Within PET-OMAD-S (machine-learned potential), CdCu2SiSe2Te2 in C2 (ε_[001] = -2%, uniaxial) is found to have an elastic strain energy of 1.210 meV atom⁻¹ and a uniaxial normal stress (compression negative) of -0.764 GPa.